Computed values

[HSE06] B2BeO4 [P-1]: theoretical minimum direct band gap = 9.53 eV
[PBEsol] AlOs4Si3 [P4/mmm]: volume per atom = 12.8 A^3/atom
[BSE on r2SCAN] (H3O)NO3 [R3]: linear dichroism at the N 1s absorption edge = 21.80 Mb, BSE core-exciton binding energy of the first N K-edge peak = 7.0 eV
[r2SCAN+DMFT at 600 K with a fixed double counting] FeSi2 [P4/mmm], double counting: fixed, bands: r2scan, kelvin: 600, wavelength: 5000: theoretical paramagnetic-state gap in the dynamical mean-field theory calculation of optical properties = 0.0 eV, 5000 nm optical reflectivity within DMFT = 81 %, optical absorption coefficient α at λ = 5000 nm (DMFT) = 21.2 per μm, optical spectral weight ratio SW_DMFT/SW_band (0.5 eV cutoff) = 95 %, flat-surface solar absorptivity calculated by DMFT = 55 %, daylight transmittance of a 10 nm film of the metal from dynamical mean-field theory = 29 %; vs measured: FeSi2 (Cmce): band gap 0.88 eV (thermal gap, extrapolated to 0 K, intrinsic resistivity)
[r2SCAN+U, of the electrons alone, at long wavelengths] VO2F [Cmm2]: n_max − n_min = 0.838, refractive index n = 2.021
[r2SCAN] Al2Dy2NiO11Sr4 [C2/m]: volume per atom = 12.5 A^3/atom
[HSE06+D3] RuSi [F-43m]: E_form = 0.16 eV per atom; vs measured: RuSi (phase not stated): formation enthalpy -67 kJ/mol (298 K)
[r2SCAN+U] Ni17O24 [P2/m]: largest site-resolved magnetic moment = 1.66 μ_B, magnetic polarization J = 0.00 T, E(lowest non-FM order) − E(FM) = -74 meV per magnetic atom
[r2SCAN+rVV10] B4O3N2 [C2/c]: magnetic moment per atom = 0.00 μB/atom
[G0W0 from r2SCAN] Ba2O9Re2 [Pnma], gap: G0W0: theoretical Eg^dir (G0W0, no excitonic effects) = 4.75 eV
[r2SCAN+rVV10] Nb5SnTeTi [Fmmm]: modulus of rigidity (G) = 70 GPa, elastic modulus = 184 GPa
[r2SCAN+rVV10] BaS2 [P63/mmc], (0001) surface plane: surface energy per unit area = 0.13 J/m^2
[DD-RSH-CAM with spin-orbit coupling] AlAs3Li4Zn [Cm]: theoretical Eg^dir − Eg (DD-RSH-CAM) = 0.19 eV
[Meep, on r2SCAN] Al6La3O10Si6SrTh4 [R3m]: WGP extinction ratio at 365 nm = 30.3 dB, pass-axis transmittance of the wire grid at 365 nm = 65 %
[rev-vdW-DF2] CaWON2 [P32]: theoretical energy gap = 1.37 eV
[Meep, on r2SCAN+rVV10] Hg2Se6Ta3 [R3m]: dense L/S contrast of the mask = 95.2 %, mask-induced best-focus difference between two pitches = 6.1 nm
[r2SCAN] CsNOSn [Pbca]: magnetic moment per atom = 0.00 μB/atom
[HSE06] BaHgSnSr [Amm2]: theoretical energy gap = 0.00 eV
[r2SCAN] CaO3Tl4 [R-3m]: incompressibility = 27 GPa
[r2SCAN] AgTe3 [I4/mmm]: modulus of rigidity (G) = 19 GPa, elastic modulus = 50 GPa
[r2SCAN] IrOsRe2 [Pmm2]: 58.4 nm reflectivity calculated with time-dependent DFT = 44.2 %, 30.4 nm reflectivity calculated with time-dependent DFT = 0.95 %, TDDFT absorption depth at 58.4 nm = 3.6 nm, TDDFT absorption depth at 30.4 nm = 23.1 nm
[r2SCAN] CsKIn2Sb8 [P2], temperature: 600, carriers: electrons, doping: 19: electron mobility μe at 600 K along the second-highest-mobility axis (AMSET) = 15 cm²/(V s), relative contribution of polar optical phonons to electron scattering in the pure crystal at 600 K = 87 %, intrinsic electron–polar-phonon scattering rate at 600 K = 100.1 per ps, AMSET carrier mobility at an n-type doping level of 10¹⁹ cm⁻³ and T = 600 K = 15 cm²/(V s), electrical conductivity at an electron concentration of 10¹⁹ cm⁻³ and 600 K (AMSET) = 24 S/cm, deformation potential constant E1 for electrons = 1.7 eV
[r2SCAN] B4HLi2Mg [R-3m]: volume per atom = 9.3 A^3/atom
[r2SCAN] AlNSc3 [Pm-3m], spin-orbit: if heavy: phonon-limited resistivity at 300 K along the most conductive direction (r2SCAN, with any spin-orbit correction) = 22.53 μΩ·cm, resistivity anisotropy ρ_max/ρ_min (r2SCAN, with any spin-orbit correction) = 1.00, phonon-limited electrical resistivity at 77 K from the Ziman formula = 1.73 μΩ·cm, (1/ρ)(dρ/dT) of the phonon-limited resistivity at 300 K in r2SCAN with any SOC correction = 0.418 % per K, Drude relaxation time at 300 K (r2SCAN, with any spin-orbit correction) = 22.6 fs, unscreened plasma frequency (r2SCAN, spin-orbit corrected where applicable) = 3.10 eV